First-principles data

Compound	Symmetry	Functional	Remark	Formation energy per atom [eV per atom]
TiNiGe2Si2	No. 22	SevenNet-0 (machine-learned potential)	-	-0.2
La2HfN2O2	No. 187	MACE-MPA-0 (machine-learned potential)	-	-2.3
ZrWAl6	No. 12	SevenNet-l3i5 (machine-learned potential)	-	-0.4
MgZn5O6	Cm	PBE+D3	doubtful: it includes the strain energy of another functional's geometry	-1.7